TaZn (P4/mmm) | optB88-vdW | computed band gap 0.00 eV